DFT results

BaSr2Hf6N9 [P-31m] by DFT (PBEsol) => density ρ 10.45 g/cm³, signed distance to the hull of all other phases (positive above) 23 meV atom⁻¹, DOS(EF) 0.21 per eV per atom
Na4B5C5 [Ima2] by r2SCAN meta-GGA => density ρ 2.39 g/cm³, signed distance to the hull of all other phases (positive above) 50 meV atom⁻¹, cohesive energy (E_coh) 5.34 eV atom⁻¹, DOS(EF) 0.18 per eV per atom
rhombohedral Po3Se4 [R-3m, No. 166] by r²SCAN+rVV10 => density ρ 8.07 g/cm³, signed distance to the hull of all other phases (positive above) 90 meV atom⁻¹, cohesive energy (E_coh) 2.57 eV atom⁻¹, DOS(EF) 0.54 per eV per atom
DyFeSi3 [I4mm] by r2SCAN meta-GGA => density ρ 6.46 g/cm³, signed distance to the hull of all other phases (positive above) 47 meV atom⁻¹, DOS(EF) 0.37 per eV per atom
cubic trivanadium silicide by r2SCAN meta-GGA => density ρ 5.87 g/cm³, signed distance to the hull of all other phases (positive above) -38 meV atom⁻¹, cohesive energy (E_coh) 5.16 eV atom⁻¹, DOS(EF) 1.21 per eV per atom; vs expt.: density 5.74 g/cm³ (cubic)
tetragonal rhenium aluminum germanide (ReAlGe) [I4mm, No. 107] by r2SCAN meta-GGA => density ρ 11.12 g/cm³, signed distance to the hull of all other phases (positive above) -23 meV atom⁻¹, cohesive energy (E_coh) 5.27 eV atom⁻¹
monoclinic CrSiS3 [C2/m, No. 12] by r²SCAN+rVV10 => density ρ 3.10 g/cm³, signed distance to the hull of all other phases (positive above) 24 meV atom⁻¹, cohesive energy (E_coh) 4.39 eV atom⁻¹
ZnHfN2 [R-3m] by r2SCAN meta-GGA => density ρ 8.19 g/cm³, signed distance to the hull of all other phases (positive above) 102 meV atom⁻¹, cohesive energy (E_coh) 5.44 eV atom⁻¹
orthorhombic gallium(I) iodide [Cmcm, No. 63] by r²SCAN+rVV10 => density ρ 4.70 g/cm³, signed distance to the hull of all other phases (positive above) -20 meV atom⁻¹, cohesive energy (E_coh) 2.64 eV atom⁻¹
tetragonal Ti-Nb-In compound Ti2Nb2In [P4/nmm, No. 129] by r2SCAN meta-GGA => density ρ 7.23 g/cm³, cohesive energy (E_coh) 5.05 eV atom⁻¹, DOS(EF) 1.046 per eV per atom
Co4Ni4Pt [I4/mmm] by r2SCAN meta-GGA => density ρ 10.97 g/cm³, signed distance to the hull of all other phases (positive above) 19 meV atom⁻¹, cohesive energy (E_coh) 4.84 eV atom⁻¹, DOS(EF) 0.79 per eV per atom
trigonal yttrium indium nitride (YIn5N6) [P3m1, No. 156] by r2SCAN meta-GGA => density ρ 6.64 g/cm³, cohesive energy (E_coh) 4.10 eV atom⁻¹
orthorhombic samarium molybdenum oxide (SmMoO3) [Cmcm, No. 63] by r²SCAN+U => density ρ 7.83 g/cm³, signed distance to the hull of all other phases (positive above) 37 meV atom⁻¹
monoclinic NaBaMgGeN3 [C2/m, No. 12] by r2SCAN meta-GGA => density ρ 4.82 g/cm³, signed distance to the hull of all other phases (positive above) 14 meV atom⁻¹, cohesive energy (E_coh) 3.92 eV atom⁻¹
trigonal In3As2Te [P-3m1, No. 164] by r²SCAN+rVV10 => density ρ 6.98 g/cm³, signed distance to the hull of all other phases (positive above) 109 meV atom⁻¹, cohesive energy (E_coh) 3.04 eV atom⁻¹, DOS(EF) 0.17 per eV per atom
monoclinic ordered Cs0.5Na0.5VSi2O6 [C2/m, No. 12] by r²SCAN+U => density ρ 3.63 g/cm³, signed distance to the hull of all other phases (positive above) 26 meV atom⁻¹
rhombohedral Li-Ga compound LiGa2 [R-3m, No. 166] by r2SCAN meta-GGA => density ρ 4.78 g/cm³, signed distance to the hull of all other phases (positive above) 106 meV atom⁻¹, cohesive energy (E_coh) 2.61 eV atom⁻¹, DOS(EF) 0.33 per eV per atom
D019 Fe3Sn [P63/mmc, No. 194] by r2SCAN meta-GGA => density ρ 8.39 g/cm³, signed distance to the hull of all other phases (positive above) 64 meV atom⁻¹, cohesive energy (E_coh) 4.25 eV atom⁻¹, DOS(EF) 0.56 per eV per atom
PtTe [R3m], no spin by r2SCAN meta-GGA => density ρ 11.72 g/cm³, DOS(EF) 0.446 per eV per atom
rhombohedral ordered BeTe0.8Se0.2 [R3m, No. 160] by r²SCAN+rVV10 => density ρ 4.94 g/cm³, signed distance to the hull of all other phases (positive above) 28 meV atom⁻¹, cohesive energy (E_coh) 3.74 eV atom⁻¹
cubic tantalum zinc gallium carbide (Ta3Zn2GaC) [Fd-3m, No. 227] by r2SCAN meta-GGA => density ρ 12.63 g/cm³, signed distance to the hull of all other phases (positive above) 3 meV atom⁻¹, cohesive energy (E_coh) 5.73 eV atom⁻¹, DOS(EF) 0.32 per eV per atom
γ-trisilicon tetranitride [Fd-3m, No. 227] by r²SCAN+rVV10 => density ρ 4.05 g/cm³, signed distance to the hull of all other phases (positive above) 136 meV atom⁻¹, cohesive energy (E_coh) 6.01 eV atom⁻¹; vs expt.: density 4.012 g/cm³ (γ (cubic spinel), polycrystal); Si3N4 (α, P31c): cohesive energy 3993.2 kJ/mol
FeBeSi [Fdd2] by r2SCAN meta-GGA => density ρ 5.38 g/cm³, signed distance to the hull of all other phases (positive above) -12 meV atom⁻¹; vs expt.: FeBeSi (Γ): density 5.13 g/cm³
trigonal calcium silver bismuth telluride (CaAgBiTe3) [P3m1, No. 156] by r2SCAN meta-GGA => density ρ 6.51 g/cm³, signed distance to the hull of all other phases (positive above) 62 meV atom⁻¹, cohesive energy (E_coh) 3.06 eV atom⁻¹
rhombohedral K-Ba-Bi compound K2BaBi2 [R-3m, No. 166] by HSE06+D3 => density ρ 5.72 g/cm³, signed distance to the hull of all other phases (positive above) 57 meV atom⁻¹
rhombohedral ordered GeTe0.75Se0.25 [R3m, No. 160] by r²SCAN+rVV10 => density ρ 5.92 g/cm³, signed distance to the hull of all other phases (positive above) 47 meV atom⁻¹, cohesive energy (E_coh) 3.37 eV atom⁻¹
monoclinic Mo3Te2Se4 [Cm, No. 8] by r²SCAN+rVV10 => density ρ 7.00 g/cm³, signed distance to the hull of all other phases (positive above) 16 meV atom⁻¹, cohesive energy (E_coh) 4.35 eV atom⁻¹
rhombohedral Mg2PdCuSnSb [R3m, No. 160] by r²SCAN+rVV10 => density ρ 6.35 g/cm³, signed distance to the hull of all other phases (positive above) 22 meV atom⁻¹, cohesive energy (E_coh) 3.50 eV atom⁻¹, DOS(EF) 0.38 per eV per atom
rocksalt yttrium(II) oxide by r2SCAN meta-GGA => density ρ 6.32 g/cm³, cohesive energy (E_coh) 6.47 eV atom⁻¹, DOS(EF) 0.391 per eV per atom
Be2SnSiP4 [I-4] by r2SCAN meta-GGA => density ρ 3.29 g/cm³, signed distance to the hull of all other phases (positive above) 18 meV atom⁻¹, cohesive energy (E_coh) 3.99 eV atom⁻¹
monoclinic sodium nickelate [C2/m, No. 12] by r²SCAN+U => density ρ 4.77 g/cm³, signed distance to the hull of all other phases (positive above) 7 meV atom⁻¹; vs expt.: NaNiO2 (monoclinic low-temperature form, C2/m): density 4.72 g/cm³
rhombohedral ordered Ga0.25Al0.75 [R-3m, No. 166] by r2SCAN meta-GGA => density ρ 3.87 g/cm³, signed distance to the hull of all other phases (positive above) 49 meV atom⁻¹, cohesive energy (E_coh) 3.36 eV atom⁻¹, DOS(EF) 0.39 per eV per atom